Computed values

pyrochlore Pt$_{2}$Tl$_{2}$O$_{7}$ was studied in r2SCAN meta-GGA, where its mean Bader atomic volume of thallium equals 15.3 Å^3, its mean Bader atomic volume of platinum equals 12.6 Å^3 and its mean Bader atomic volume of oxygen equals 10.9 Å^3.
When Au (Fm-3m) is measured, the shear modulus is 28 GPa (hard), the Poisson's ratio is 0.44 (293 K) and the bulk modulus is 165 GPa (typical value). When Au (fcc, Fm-3m) is measured, the Young's modulus is 78 GPa and the density is 19.32 g/cm³ (273 K). 4H-Au (space group P63/mmc) was studied in r2SCAN meta-GGA, where its modulus of rigidity (G) equals 20.6 GPa, its Young's modulus (Y) equals 59.2 GPa, its Poisson's ratio σ equals 0.44, its volumetric mass density equals 18.6 g/cm³, its hydrostatic bulk modulus equals 153 GPa and its universal elastic anisotropy (A$_{U}$) equals 0.67.